Calculations on monoclinic potassium lutetium double tungstate with DFT-r2SCAN yield a hole eff. mass (7° from c) of 3.7 m0, an effective hole mass along a direction tilted 7° from the normal to the b–c plane of 6.2 m0 and a mh* (∥ b) of 23 m0. Calculations on trigonal rubidium hexafluorogermanate (P-3m1, #164) with DFT-r2SCAN yield an occupation n_2p per F atom of 5.7 and a centroid of the occupied F 2p PDOS (E_VBM = 0) of -1.24 eV. Calculations on triclinic F5O7V6 (P1, #1) with r²SCAN+U yield a CBM effective mass of 3.00 m0. With DFT-r2SCAN, we obtain for monoclinic intermetallic Sr2PdAg (P21/m, #11) a modulus of rigidity (G) of 17.7 GPa, an elastic modulus (E) of 45.8 GPa, a Poisson's ratio (μ) of 0.29, a mass per unit volume of 5.52 g/cm3, a B of 35.9 GPa and an elastic anisotropy index Aᵁ of 0.36. With r²SCAN+rVV10, we obtain for monoclinic potassium yttrium bismuth sulfide K3YBi2S6 (C2/m, #12) a convex hull distance ΔE_hull of 0.0 meV/atom, a cohesive energy of the solid of 3.93 eV per atom, a mass per unit volume of 4.28 g/cm3 and a formation energy E_f calculated with spin–orbit coupling (SOC) of -1.312 eV per atom. Calculations on hexagonal intermetallic Y3Pd3Ag2 (P63/mcm, #193) with DFT-r2SCAN yield a N(EF) of 0.66 per eV per atom. With DFT-HSE06, we obtain for CdMn2Cl6 (C2/m) a computed minimum direct band gap of 4.72 eV. Calculations on Bi2Mo3O12 (C2/c) with DFT-r2SCAN yield a formation energy from the elements of -1.91 eV per atom.